{"formula": "cubic ordered Ga0.25Al0.75P", "sg": "P-43m", "case": "interstitial Ta atom, ordered alloy", "xc": "r²SCAN with HSE06 band edges", "remark": "a lower state may be missing; such peaks were too low in GaN", "emission peak if radiative (electron capture at charge +2) [eV]": 1.09}
{"formula": "zinc blende AlN with Sb on 8.33% of the cation sites", "case": "stress-free, one quasi-random Al44Sb4N48 cell", "xc": "r²SCAN+rVV10", "mean Bader charge of Al [e]": 2.49, "mean Bader charge of Sb [e]": 1.44, "mean Bader charge of N [e]": -2.40}
{"formula": "pristine (001) surface of β-Mo2N", "case": "ordered monolayer of the carboxylic acid C5H10O2 (R-COOH → RCOO* + ½ H2, R = butyl), 3.69 molecules per square nanometre, with 2 in the computational cell", "xc": "BEEF-vdW on rev-vdW-DF2 geometries", "remark": "not checked against measurements; r2SCAN+rVV10's magnetism here may be an artefact; the uncoated surface has a lower, rebuilt form", "reaction energy per molecule (from the uncoated surface and the gas, negative if favourable) [eV]": -2.32}
{"formula": "C at the Σ19 (116)[1-10] symmetric tilt grain boundary in bcc W", "case": "one solute atom per 0.62 nm²", "xc": "DFT-PBEsol", "remark": "only its sign in r2SCAN was checked against measurements", "Rice-Wang change in the work of separation per solute atom (negative if embrittling) (solute at its most stable site on either fracture surface) [eV]": -0.64}
{"formula": "beta-Si3N4", "sg": "P63/m", "case": "Al on Si's site next to interstitial H, net spin 1 μB at charge -1 and 0 μB at charge -2", "xc": "DFT-r2SCAN", "remark": "one charge is never the lowest (negative U); it has rearranged away from the named sites; the pair isn't bound at some charges; one vibration describes it poorly; the carrier changes its orbital on the way; such barriers missed their lab check, and real ones can be far lower", "classical capture barrier from the configuration-coordinate curves (electron capture at charge -1) [eV]": 0.32, "Marcus capture barrier (electron capture at charge -1) [eV]": 0.05, "Marcus capture barrier (hole capture at charge -2) [eV]": 0.09}
{"formula": "RuF5·HN(CH3)2 adduct preceding gas-phase protolysis to Ru(N(CH3)2)F4 and HF", "case": "S = 3/2", "xc": "ωB97M-V//ωB97X-D3(BJ)", "remark": "not checked against measurements", "enthalpy at 298 K relative to the separated reactants [kJ/mol]": -247.8}
{"formula": "initially clean Mo(211) after adsorption of 12.4 Br atoms per nm²", "case": "removal of one surface atom as MoBr4(g), 0.97 nm² surface cell", "xc": "r²SCAN+rVV10", "remark": "not checked against measurements; a rebuilt layer, which a real surface needn't reach; an upper bound; r2SCAN+rVV10's magnetism here may be an artefact", "removal energy (at the easiest site found, with any ligands taken from the surface) [eV]": -0.26}
{"formula": "O vacancy with added NH near the interface of Al2SiO5 on GaN(0001)", "case": "GaN(0001)/a-Al2SiO5, Ga face, interface 1, distance 0.8 Å into a-Al2SiO5", "xc": "DFT-r2SCAN", "remark": "one site in one model; a lower structure may be missing; not checked against measurements", "binding energy (positive if bound) relative to a free NH radical (charge +2 before and after) [eV]": 2.96, "binding energy (positive if bound) relative to a free NH radical (Fermi level at the VBM of GaN) [eV]": 2.96, "binding energy (positive if bound) relative to a free NH radical (Fermi level at mid-gap of GaN) [eV]": 4.23}
{"formula": "rutile titanium dioxide", "case": "Mg–Ga defect pair (Mg(Ti)–Ga(Ti)), charge -3, atom: Ga with 6 O at 1.93 to 2.00 Å, part of the defect", "xc": "PBEsol ΔSCF on r²SCAN geometries", "remark": "such values missed their lab check, which had only other elements", "core-level Ga 2p binding-energy shift (relative to Ga on Ti's site at charge -1) [eV]": -0.07}
{"formula": "amorphous In-Ga-Zn oxide (In:Ga:Zn = 3:1:2)", "case": "O atom (bonded to 4 In; 3.90 Å from the defect) at an O vacancy with one H 3.6 Å away (charge -1; as H on metal; the missing O was bonded to 3 In and 1 Ga; the metals nearest to the vacant site are Zn at 1.5 Å, Ga at 1.6 Å, In at 2.5 Å, Zn at 2.8 Å and Zn at 3.5 Å)", "xc": "DFT-r2SCAN", "remark": "such values missed their lab check; a learned potential made the glass; it may ionize in a larger cell; metals trap two of the electrons, and in HSE06 such forms are almost never as stable as charge +1", "quadrupole coupling C_Q of ¹⁷O [MHz]": 4.85, "field-gradient asymmetry η": 0.54}
{"formula": "BBr3 + H2O2 → BBr2OOH + HBr (gas-phase protonolysis)", "xc": "transition-state theory with Eckart tunneling on ωB97M-V//ωB97X-D3(BJ)", "remark": "this method missed its lab check on rates", "log10 of the reaction probability per collision (100 °C, high-pressure limit)": -9.8, "log10 of the reaction probability per collision (200 °C, high-pressure limit)": -8.8, "log10 of the reaction probability per collision (300 °C, high-pressure limit)": -8.1, "log10 of the reaction probability per collision (400 °C, high-pressure limit)": -7.6}
{"formula": "ScAl7N8", "sg": "Cm", "case": "interstitial Ta, an ordered alloy", "xc": "DD-RSH-CAM", "remark": "a lower state may be missing; spin-orbit coupling matters here, and is left out; less sure for a partly filled d or f shell; this method missed its lab check", "transition level below conduction band (+2/+1) [eV]": 2.17}
{"formula": "wurtzite gallium nitride", "sg": "P63mc", "case": "Si–Mn defect pair (Si(Ga)–Mn(Ga)), charge 0, spin 5/2, about Cs symmetry, nucleus: Ga with 4 N at 1.91 to 1.96 Å, 3.18 Å from the atom with the most spin", "xc": "DFT-HSE06", "remark": "the isotropic part lacks core polarization", "principal ⁶⁹Ga hyperfine value (smallest in size) [MHz]": 7.24, "principal ⁶⁹Ga hyperfine value (middle in size) [MHz]": 8.04, "principal ⁶⁹Ga hyperfine value (largest in size) [MHz]": 9.52}
{"formula": "Zr transport along the coincidence interface of Ir(111) with SiO2(0001) (α-quartz, O-terminated)", "case": "13:4 coincidence cell, rotation angle 13.9°, SiO2 strained by -0.4% and -0.4%", "xc": "DFT-PBEsol", "remark": "the same calculation in r2SCAN missed its lab check; an idealized interface; metastable, as the host can rebuild around the defect; the defect probably lies lower away from the interface; may depend on the cell's width", "activation energy including any defect formation (along [-101]) [eV]": 2.27, "activation energy including any defect formation (along [1-21]) [eV]": 2.27, "activation energy in the easiest direction minus the bulk's [eV]": -2.19, "activation energy in the easiest direction minus the bulk's, plus the segregation energy [eV]": -5.73}
{"formula": "interstitial molecular O2 in amorphous indium zinc oxide (In:Zn = 1:1)", "case": "mean over sites next to voids", "xc": "DFT-HSE06", "remark": "a learned potential made the glass; not checked against measurements, and a related check on crystals missed", "transition level below conduction band (0/-2) [eV]": 0.39}
{"formula": "orthorhombic HfO2 (hafnium oxide)", "sg": "Pca21", "case": "Y–Ta defect pair (Y(Hf)–Ta(Hf)), charge -1, spin 1/2, about C1 symmetry, nucleus: Ta with 7 O at 1.95 to 2.29 Å, part of the defect and with the most spin", "xc": "DFT-HSE06", "remark": "transition-metal guests' couplings missed their lab check; the electron may be partly the host's own; the orbital term is left out, and may be large; the isotropic part lacks core polarization; in a test radical the isotropic part was over 25% off the all-electron value", "axial ¹⁸¹Ta hyperfine coupling b (A∥ = a + 2b) [MHz]": -76.3}